Computed values

r2SCAN+U predicts that Cs2LiMo3F12 in R-3m has a hole effective density of states (Nv) at 300 K of 3.9e+20 cm^-3, a VB1–VB2 splitting in the spin channel of the VBM of 0.00 eV and a magnitude of the VBM offset between spin channels of 2.68 eV. r2SCAN+rVV10 predicts that Sr3Sb2 in P-3m1 has a Sb 5s electron count per atom (filled states) of 1.8, a centre of gravity of the occupied Sb 5s states with respect to the top of the valence band of -8.45 eV, a Sb 5p electron count per atom (filled states) of 5.0 and a centre of gravity of the occupied Sb 5p states with respect to the top of the valence band of -1.59 eV. HSE06 predicts that AgCaCl5Rb2 in Cmc2_1 has a computed bandgap of 4.6 eV. r2SCAN shifted to the HSE06 gap gives CsCdAsO4 in P21/m a real part of the refractive index for E ∥ b at 589 nm of 1.73, a principal index of refraction at λ = 589 nm with vibration direction 30° from c of 1.73 and a n(589 nm) at 12° from the a axis of 1.78. r²SCAN gives Y3Pd8Ag in R3m an unscreened Drude ħω_p of 3.30 eV, a lowest principal unscreened plasma frequency of 3.07 eV, a lowest plasmon energy of 9.15 eV, a solar-weighted absorptance of an optically thick sample of 40 %, a daylight transmittance of a 10 nm film of 21 % and a spectral extent of optical hyperbolicity of 0.00 eV. r2SCAN+SOC predicts that BiBr6KPb in P-31c has a SOC-induced valence-band spin splitting of 0.00 meV, a linear spin-splitting coefficient for holes of 0.00 eV Å, a spin-splitting energy ΔE (CB) of 0.00 meV and a linear spin-splitting coefficient of the conduction band of 0.00 eV Å. r²SCAN predicts that Ba4Cu5LiO14Y2 in Fmm2 has a ħω_p of 2.01 eV, an RMS Fermi velocity of 3.25 ×10⁵ m/s, a ρ_0 × λ of 44.8 ×10⁻¹⁶ Ω m², a minimum plasma frequency of 0.21 eV, a maximum plasma frequency of 3.09 eV and a ρλ product along the best axis of 19.8 ×10⁻¹⁶ Ω m². r2SCAN+rVV10 predicts that Br3K4N2 in C2/c has an effective electron mass at 18° to the a direction of 20 m0.